At the Meep, on r2SCAN with the gap of HSE06 level, calcite-type InBO3 shows a flat-lens zone efficiency η under 365 nm illumination of 39.2 %.

According to Meep, on r2SCAN with the gap of HSE06, La2Sn2O7 (space group P2_1/c) has a flat-lens zone efficiency η under 365 nm illumination of 60.9 %.

According to Meep, on r2SCAN with the gap of HSE06, TlCaZrF7 (space group Cmcm) has a flat-lens zone efficiency η under 365 nm illumination of 23.5 %.

At the Meep, on r2SCAN with the gap of HSE06 level, ZnHfO3 (space group R-3c) shows a flat-lens zone efficiency η under 365 nm illumination of 62.7 %.

According to Meep, on r2SCAN with the gap of HSE06, K2NaTlO3 (space group P2_1/c) has a flat-lens zone efficiency η under 365 nm illumination of 23 %.

According to Meep, on r2SCAN with the gap of HSE06, NaTlO2 (space group R-3m) has a flat-lens zone efficiency η under 365 nm illumination of 24.8 %.